DFT results

Crystal, Symmetry, Theory, Remark, "E_mix (ref. CsPbBr3 and CsSnBr3, both Pm-3m) [meV atom⁻¹]"
Cs2SnPbBr6, P4/mmm, optB88-vdW, doubtful: it includes the strain energy of another functional's geometry, 1.002